Crystal & Case & Functional & Remark & Adsorption energy before reaction (negative if bound) [eV] \\
\hline
clean TiN(100) & reaction AlMe2(OiPr) → AlMe(OiPr)* + Me* (dissociative adsorption), 1.16 nm² surface cell & RPBE//r2SCAN+rVV10 & not checked against measurements & -0.72 \\